Task: estimate the B3LYP-D4/C-PCM with 12 explicit outer waters result for [Co(C6H4O7)(H2O)3]⁻ in aqueous solution (octahedral, singlet, ligand bound by 1 alcohol O and 2 carboxyl O; ligand, in any protonation state: citrate).
Answer: average bond distance between Co and the ligand's alcohol O 1.834 Å, average distance from cobalt to the coordinated carboxyl oxygen 1.883 Å, average Co–O distance to the coordinated water molecules 1.970 Å, count of donated hydrogen bonds to outer-sphere water 5 and number of solute–outer water hydrogen bonds with the solute as acceptor 8